| formula | symmetry | case | experiment | theory | remark | calculated band-gap energy [eV] |
|---|---|---|---|---|---|---|
| MgPdO3 | R-3 | - | - | TM | - | 1.80 |
| Sc2Ba3O6 | No. 139 | - | - | HSE06 | - | 3.45 |
| ordered In0.5Al0.5Se(001) | No. 15 | d_slab = 9.8 Å | - | HSE06 | - | 1.92 |
| SnGeO4 | C2/m | - | - | HSE06 | - | 4.09 |
| In3Ga3PAs5 | P1 | - | - | HSE06 | - | 0.83 |
| ZrTeS4 | No. 10 | nanosheet, 4L | - | HISS+SOC | - | 1.68 |
| Cu2RbFrTe2(010) | No. 8 | d_slab = 4.3 Å | - | r2SCAN | - | 1.81 |
| KInS2 | Pna21 | - | - | WC | - | 2.12 |
| fluorite-type Sn2Pt(311) | - | d_slab = 9.7 Å | - | PBEsol | - | 0.00 |
| Ni2VTe3 | No. 11 | nanosheet, 1-layer slab | - | HSE06+D3(BJ) | - | 0.00 |
| ordered Cd0.8Zn0.2Te | No. 82 | - | Cd0.8Zn0.2Te (alloy, F-43m): optical gap = 1.57 eV (300 K, transmission cut-on energy, optical transmission) | N12-SX | - | 1.58 |
| InNiMg(010) | No. 62 | d_slab = 10.7 Å | - | HSE03 | - | 0.00 |
| Rh2V3Ta3(10-10) | No. 155 | d_slab = 10.0 Å | - | optB88-vdW | - | 0.00 |
| Sn2Ni3Sb(110) | No. 63 | d_slab = 17.7 Å | - | PBEsol | - | 0.00 |
| Cu5Ta(101) | No. 123 | d_slab = 7.8 Å | - | HSE06 | - | 0.00 |
| TiNb3C2Ge2 | No. 156 | - | - | r²SCAN+SOC | - | 0.00 |
| GaTaSc(001) | No. 129 | d_slab = 14.9 Å | - | PBEsol | - | 0.00 |
| In3Pd2Sc3(10-10) | No. 189 | d_slab = 12.8 Å | - | HISS | - | 0.00 |
| TiV4Cr | C2/m | (010) surface, 10.4 Å film | - | HSE06 | - | 0.00 |
| YbCsI3(001) | No. 62 | d_slab = 16.6 Å | - | HSE06 | 4f levels left out | 4.73 |
| CdZnSiGeAs4 | I-4 | - | - | HSE06 | - | 1.32 |
| Al2Ni2CoTi | No. 65 | - | - | HISS | - | 0.00 |
| Mn2GdSi2(100) | No. 139 | d_slab = 5.8 Å | - | HSE06 | - | 0.00 |
| NiCaO3(100) | No. 140 | d_slab = 7.6 Å | - | HSEsol | - | 0.00 |